Computed values

Formula; Space group; Theory; Result
tetragonal Np₂Be₄AlSi₃; P4̄m2; DFT-r2SCAN; "bare Drude plasma energy 3.56 eV; minimum unscreened plasma energy over polarizations 2.56 eV; lowest plasmon excitation energy 16.76 eV; solar absorptance α_s (opaque) 46 %; fraction of daylight transmitted by a 10-nm-thick film 25 %; width of the hyperbolic region 0.00 eV"
tetragonal Mg₃HfIr₄; P4/mmm; DFT-r2SCAN; "bare Drude plasma energy 6.34 eV; minimum unscreened plasma energy over polarizations 6.26 eV; lowest plasmon excitation energy 18.96 eV; solar absorptance α_s (opaque) 38 %; fraction of daylight transmitted by a 10-nm-thick film 21 %; width of the hyperbolic region 0.00 eV"
rhombohedral Ti₂Pd₂Sn; R3̄m; DFT-r2SCAN; "bare Drude plasma energy 2.82 eV; minimum unscreened plasma energy over polarizations 2.33 eV; lowest plasmon excitation energy 13.56 eV; solar absorptance α_s (opaque) 46 %; fraction of daylight transmitted by a 10-nm-thick film 19 %; width of the hyperbolic region 0.00 eV"
TiAgB; P-3m1; DFT-r2SCAN; "bare Drude plasma energy 2.49 eV; minimum unscreened plasma energy over polarizations 1.84 eV; lowest plasmon excitation energy 10.18 eV; localised surface plasmon Q factor (−ε_1/ε_2) for 633 nm light 0.56; solar absorptance α_s (opaque) 40 %; fraction of daylight transmitted by a 10-nm-thick film 38 %"
RuIr5; P4/mmm; DFT-r2SCAN; "bare Drude plasma energy 9.60 eV; minimum unscreened plasma energy over polarizations 8.85 eV; localised surface plasmon Q factor (−ε_1/ε_2) for 633 nm light 0.59; solar absorptance α_s (opaque) 20 %; fraction of daylight transmitted by a 10-nm-thick film 9 %; width of the hyperbolic region 0.00 eV"
umangite (Cu₃Se₂); -; DFT-r2SCAN; "bare Drude plasma energy 2.19 eV; minimum unscreened plasma energy over polarizations 2.13 eV; solar absorptance α_s (opaque) 66 %; fraction of daylight transmitted by a 10-nm-thick film 69 %; average interband ε₂ between 800 and 2500 nm 15"
monoclinic Au₂InGa₂; P2₁/m; DFT-r2SCAN; "bare Drude plasma energy 5.84 eV; minimum unscreened plasma energy over polarizations 4.93 eV; lowest plasmon excitation energy 12.49 eV; localised surface plasmon Q factor (−ε_1/ε_2) for 633 nm light 0.72; solar absorptance α_s (opaque) 24 %; fraction of daylight transmitted by a 10-nm-thick film 16 %"
TaNb3Mo8; Immm; DFT-r2SCAN; "bare Drude plasma energy 6.96 eV; minimum unscreened plasma energy over polarizations 6.57 eV; lowest plasmon excitation energy 11.02 eV; localised surface plasmon Q factor (−ε_1/ε_2) for 633 nm light 0.02; solar absorptance α_s (opaque) 34 %; fraction of daylight transmitted by a 10-nm-thick film 16 %"
tetragonal MgIr₂Si; P4/mmm; DFT-r2SCAN; "bare Drude plasma energy 5.94 eV; minimum unscreened plasma energy over polarizations 5.76 eV; solar absorptance α_s (opaque) 42 %; fraction of daylight transmitted by a 10-nm-thick film 36 %; average interband ε₂ between 800 and 2500 nm 21"
orthorhombic ScPtGa₂; Cmcm; DFT-r2SCAN; "bare Drude plasma energy 4.30 eV; minimum unscreened plasma energy over polarizations 3.75 eV; lowest plasmon excitation energy 14.77 eV; solar absorptance α_s (opaque) 44 %; fraction of daylight transmitted by a 10-nm-thick film 23 %; width of the hyperbolic region 0.00 eV"
tetragonal Mg₂NiAu; P4/mmm; DFT-r2SCAN; "bare Drude plasma energy 6.99 eV; lowest plasmon excitation energy 10.19 eV; localised surface plasmon Q factor (−ε_1/ε_2) for 633 nm light 0.22; solar absorptance α_s (opaque) 29 %; fraction of daylight transmitted by a 10-nm-thick film 20 %; width of the hyperbolic region 0.00 eV"
SrAgAu; P-6m2; DFT-r2SCAN; "bare Drude plasma energy 5.03 eV; minimum unscreened plasma energy over polarizations 3.97 eV; lowest plasmon excitation energy 7.91 eV; localised surface plasmon Q factor (−ε_1/ε_2) for 633 nm light 0.44; solar absorptance α_s (opaque) 39 %; fraction of daylight transmitted by a 10-nm-thick film 35 %"
orthorhombic Y₂Pd₃; Cmce; DFT-r2SCAN; "bare Drude plasma energy 3.18 eV; minimum unscreened plasma energy over polarizations 2.92 eV; lowest plasmon excitation energy 8.77 eV; solar absorptance α_s (opaque) 45 %; fraction of daylight transmitted by a 10-nm-thick film 28 %; width of the hyperbolic region 0.00 eV"
tetragonal MgNiRh₄Al₂; P4/mmm; DFT-r2SCAN; "bare Drude plasma energy 4.24 eV; minimum unscreened plasma energy over polarizations 4.04 eV; lowest plasmon excitation energy 18.91 eV; localised surface plasmon Q factor (−ε_1/ε_2) for 633 nm light 0.13; solar absorptance α_s (opaque) 40 %; fraction of daylight transmitted by a 10-nm-thick film 20 %"
tetragonal CaSc₃Ru₂; P4/mmm; DFT-r2SCAN; "bare Drude plasma energy 3.74 eV; minimum unscreened plasma energy over polarizations 3.37 eV; lowest plasmon excitation energy 11.46 eV; localised surface plasmon Q factor (−ε_1/ε_2) for 633 nm light 0.09; solar absorptance α_s (opaque) 46 %; fraction of daylight transmitted by a 10-nm-thick film 33 %"
tetragonal Sr₂Al₇Sn; P4̄m2; DFT-r2SCAN; "bare Drude plasma energy 4.84 eV; minimum unscreened plasma energy over polarizations 1.96 eV; lowest plasmon excitation energy 12.69 eV; solar absorptance α_s (opaque) 37 %; fraction of daylight transmitted by a 10-nm-thick film 13 %; width of the hyperbolic region 0.20 eV"